B-doped rutile TiO$_{2}$ (3 B on Ti sites and 1 on interstitial sites per 16 f.u.), most stable configuration found, fully relaxed cell, P1 symmetry; r2SCAN+rVV10 (remark: not checked against measurements; the rutile cell can't hold a distortion that may lower it); effective co-ordination number of boron 3.2; largest deviation of O from its ideal lattice site 0.50 angstrom